Simulation summary

r²SCAN+rVV10 predicts that ordered Hf0.2Ti0.8Te2 [C2/m] has a density of 6.51 g/cm³, an energy above competing phases of 5 meV/atom, a cohesive energy of 4.28 eV/atom and a states at Fermi level of 0.39 per eV per atom.
r2SCAN predicts that Ag2ZnIn2S5 [Cm] has a density of 4.75 g/cm³, an energy above competing phases of 21 meV/atom and a cohesive energy of 3.31 eV/atom.
r2SCAN gives La4N3F [Pm-3m] a density of 7.02 g/cm³, an energy above competing phases of 104 meV/atom, a cohesive energy of 5.73 eV/atom and a states at Fermi level of 0.31 per eV per atom.
r2SCAN predicts that Ba3SeO6 [R-3] has a density of 6.15 g/cm³, an energy above competing phases of 2 meV/atom and a cohesive energy of 4.79 eV/atom.
r²SCAN+U gives MgNiSiO4 [Pnma] a density of 4.07 g/cm³ and an energy above competing phases of 29 meV/atom.
r2SCAN predicts that Sr2CaSn2N2 [P21/m] has a density of 4.74 g/cm³, an energy above competing phases of 65 meV/atom, a cohesive energy of 3.81 eV/atom and a states at Fermi level of 0.18 per eV per atom.
r2SCAN gives Li3Cd [I4/mmm] a density of 3.01 g/cm³, an energy above competing phases of -2 meV/atom, a cohesive energy of 1.62 eV/atom and a states at Fermi level of 0.37 per eV per atom.
When TaCr2 (P63/mmc) is measured, the density is 11.2 g/cm³ (C14). r2SCAN predicts that TaCr2 [P6_3/mmc] has a density of 11.53 g/cm³, an energy above competing phases of 72 meV/atom, a cohesive energy of 4.91 eV/atom and a states at Fermi level of 0.76 per eV per atom.
r2SCAN gives Mg2Ag5 [C2/c] a density of 7.94 g/cm³, an energy above competing phases of 23 meV/atom, a cohesive energy of 2.66 eV/atom and a states at Fermi level of 0.27 per eV per atom.
r2SCAN gives RuCu2Zn5 [I4/mmm] a density of 8.80 g/cm³, an energy above competing phases of 45 meV/atom, a cohesive energy of 2.78 eV/atom and a states at Fermi level of 0.36 per eV per atom.
rev-vdW-DF2 predicts that BiSe4S [P2/m] has a density of 6.26 g/cm³, an energy above competing phases of 178 meV/atom and a states at Fermi level of 0.44 per eV per atom.
r2SCAN gives Ba3O2Cl [C2/m] a density of 4.08 g/cm³, an energy above competing phases of 56 meV/atom, a cohesive energy of 4.72 eV/atom and a states at Fermi level of 0.16 per eV per atom.